{"compound": "AgBr6HgU", "space_group": "P-31c", "method": "r2SCAN+rVV10", "V/N [Å^3/atom]": 30.8}